Formula  Space group  Method  Result
YPt$_4$Zn$_8$  I4/mmm  DFT-r2SCAN  maximum ρλ over the transport axes 16.4 ×10⁻¹⁶ Ω m²
BaCuInP$_2$  C2/m  DFT-r2SCAN  average atomic basin volume of barium from Bader analysis 29.1 Å^3; average atomic basin volume of copper from Bader analysis 14.2 Å^3; average atomic basin volume of indium from Bader analysis 20.6 Å^3; average atomic basin volume of phosphorus from Bader analysis 29.1 Å^3
RbNiBr3  P63/mmc  r2SCAN+U+rVV10  maximum local spin magnetic moment μ$_{spin}$ within a sphere 1.62 Bohr magnetons; altermagnetic stabilisation energy, min E$_{other}$ − min E$_{AM}$ -2.7 meV per magnetic atom
KTl5Br6  C2/m  r2SCAN+rVV10  electron effective mass 0.40 m_0